We ran r²SCAN+rVV10//rev-vdW-DF2 on the reaction Ir(MeCp)* → Ir* + (MeCp)* on Ir(100) (remark: the same calculation in rev-vdW-DF2 missed its lab check) and found that its E$_{TS}$ − E$_{IS}$, with the adsorbed reactant as initial state is 1.50 eV.
We ran r²SCAN+rVV10//rev-vdW-DF2 on the surface reaction CH$_3$CH(CH$_3$)OH_ads → CH$_3$CH(CH$_3$)O_ads + H_ads on Ru(0001) with 9.8 × 10¹⁴ cm⁻² of preadsorbed CO (1.02 nm² surface supercell) (remark: the same calculation in rev-vdW-DF2 missed its lab check on clean surfaces' barriers; the barrier may be too high, as the path starts above the reactants' lowest state) and found that its E$_{TS}$ − E$_{IS}$, with the adsorbed reactant as initial state is 1.03 eV and its transition-state energy relative to that on the clean surface, both referenced to the gas phase is 0.14 eV.
We ran rev-vdW-DF2 on elimination of one (CH$_3$)$_3$CN ligand from surface-bound Mo((CH$_3$)$_3$CN)2(N(CH$_3$)$_2$)2, leaving Mo((CH$_3$)$_3$CN)(N(CH$_3$)$_2$)2* and (CH$_3$)$_3$CN* on Mo(110) with a 14.3 Al/nm² precoverage (1.75 nm² surface supercell) (remark: this method missed its lab check on clean surfaces' barriers; the saddle has no imaginary mode on a rigid slab) and found that its E$_{TS}$ − E$_{IS}$, with the adsorbed reactant as initial state is 0.55 eV, its E$_a$,app (from the gas-phase reactant) is -1.52 eV and its transition-state energy relative to that on the clean surface, both referenced to the gas phase is 2.69 eV.
We ran r²SCAN+rVV10//rev-vdW-DF2 on the reaction Rh(MeCp)(chd)* → Rh(MeCp)* + chd* on Rh(111) precovered with 7.6 O per nm² (1.57 nm² cell, chd: 1,3-cyclohexadiene) (remark: the same calculation in rev-vdW-DF2 missed its lab check on clean surfaces' barriers; includes a transfer of charge that depends on the cell, and is probably overstated; the layer has a lower arrangement that the search missed; the search may have missed a lower arrangement of the layer; DFT didn't follow the whole path; the slab's lower magnetic state isn't used) and found that its E$_{TS}$ − E$_{IS}$, with the adsorbed reactant as initial state is 0.68 eV.